Hf3TaN (space group Pm-3m, No. 221)
functional: r2SCAN
calculated band gap: 0.00 eV

Y3TaO7 (space group C222_1, No. 20)
functional: DD-RSH-CAM with spin-orbit coupling
calculated band gap: 6.46 eV